Within r2SCAN, Li$_{2}$AgP in Cmcm, No. 63 is found to have a formation energy per atom of -0.52 eV/atom.
Y$_{8}$C$_{2}$BiAs$_{3}$ in Amm2, No. 38 was studied in r²SCAN+SOC, where its formation energy per atom equals -0.98 eV/atom.
LiSeAsS in Cm, No. 8 was studied in PBEsol, where its formation energy per atom equals -0.62 eV/atom.
C18H12Br4 in P-1 was studied in HSE06+D3(BJ), where its formation energy per atom equals 0.01 eV/atom.
Pb$_{2}$Al$_{2}$O$_{5}$ in Immm, No. 71 was studied in PBEsol, where its formation energy per atom equals -1.81 eV/atom.
PbMoF$_{6}$ in P312, No. 149 was studied in HSE06, where its formation energy per atom equals -2.57 eV/atom.
Within SCAN, ZrTiSi in I4/mmm is found to have a formation energy per atom of -0.80 eV/atom.
Within PBEsol, Hf$_{4}$CoNi$_{3}$Ge$_{4}$ in I$\bar{4}$2m, No. 121 is found to have a formation energy per atom of -0.74 eV/atom.
Within PBEsol, Ag2MnCl4 in I-4 is found to have a formation energy per atom of -0.65 eV/atom.
In$_{5}$AlP$_{4}$Sb$_{2}$ in P3m1, No. 156 was studied in r2SCAN, where its formation energy per atom equals -0.30 eV/atom.
Within PBEsol, CsNaOsO$_{4}$ in I$\bar{4}$, No. 82 is found to have a formation energy per atom of -1.34 eV/atom.
Within r2SCAN, RuPdCo in P3m1, No. 156 (remark: doubtful: it includes the strain energy of another functional's geometry) is found to have a formation energy per atom of 0.11 eV/atom.
Within RPA@r²SCAN, SrHOCl in P3m1, No. 156 is found to have a formation energy per atom of -2.32 eV/atom.
Ca$_{2}$Ir$_{4}$ZnPb$_{3}$ in P$\bar{4}$m2, No. 115 was studied in HSE06, where its formation energy per atom equals -0.15 eV/atom.
Within PBEsol, V$_{2}$B in I4/mcm, No. 140 is found to have a formation energy per atom of -0.59 eV/atom.
C$_{18}$H$_{10}$Cl$_{2}$N$_{2}$ in P2$_{1}$/c, No. 14 was studied in rVV10, where its formation energy per atom equals -0.11 eV/atom.
Hf$_{2}$ZrNi$_{4}$Sb$_{4}$ in I$\bar{4}$2m, No. 121 was studied in MACE-MPA-0 (machine-learned potential), where its formation energy per atom equals -0.59 eV/atom.
ZrAgZn2 in Fm-3m was studied in PET-OMat-S (machine-learned potential), where its formation energy per atom equals -0.19 eV/atom.
Within PBEsol+D3(BJ), AuTePSe in R3m, No. 160 (remark: doubtful: it includes the strain energy of another functional's geometry) is found to have a formation energy per atom of 0.25 eV/atom.
Y$_{6}$In$_{2}$O in Fm$\bar{3}$m, No. 225 was studied in PBEsol, where its formation energy per atom equals -0.97 eV/atom.
Within r2SCAN, Y$_{2}$Cu$_{4}$Pb$_{5}$ in I4/mmm, No. 139 is found to have a formation energy per atom of -0.14 eV/atom.
HfPt$_{7}$ in Fm$\bar{3}$m, No. 225 was studied in LDA, where its formation energy per atom equals -0.52 eV/atom.
Within PBEsol, Al7P2As3Sb2 in R3m is found to have a formation energy per atom of -0.33 eV/atom.
Mn$_{3}$Sn in Pm$\bar{3}$n, No. 223 was studied in SevenNet-0 (machine-learned potential) (remark: not the ground state), where its formation energy per atom equals 0.21 eV/atom.
Within PBEsol, Cs$_{2}$CuCl$_{3}$Br in I4mm, No. 107 is found to have a formation energy per atom of -1.39 eV/atom.
Within BLYP, Pb$_{6}$Si$_{3}$C in I$\bar{4}$m2, No. 119 (remark: doubtful: it includes the strain energy of another functional's geometry) is found to have a formation energy per atom of 0.52 eV/atom.
Rb$_{2}$Sb$_{2}$TeSe$_{3}$ in P1, No. 1 was studied in r2SCAN, where its formation energy per atom equals -0.76 eV/atom.
Cu3Li in Pm-3m was studied in r2SCAN, where its formation energy per atom equals -0.01 eV/atom.
CoGe4 in P3121 was studied in HSE06, where its formation energy per atom equals 0.11 eV/atom.
CuNiSn8 in C222 was studied in PBEsol, where its formation energy per atom equals -0.09 eV/atom.
Within HSE06, Ga2Al3AsSb4 in Cm is found to have a formation energy per atom of -0.31 eV/atom.
Within r2SCAN, Ba$_{2}$MgZnN in P4/mmm, No. 123 is found to have a formation energy per atom of -0.31 eV/atom.